Calculated properties

| Compound | Functional | Remark | log₁₀ of the upper-bound high-pressure-limit rate coefficient in s⁻¹ at 200 °C | log₁₀ of the upper-bound high-pressure-limit rate coefficient in s⁻¹ at 300 °C | log₁₀ of the upper-bound high-pressure-limit rate coefficient in s⁻¹ at 400 °C |
|---|---|---|---|---|---|
| gas-phase reaction BPh3 → BPh2 + Ph | a collision-limit estimate on r2SCAN-D4//PBE0-D3(BJ) | not checked against measurements | -28.5 | -19.8 | -13.7 |
| gas-phase reaction NF2Cl → NF2 + Cl | a collision-limit estimate on ωB97M-V//PBE0-D3(BJ) | not checked against measurements | 0.4 | 3.2 | 5.2 |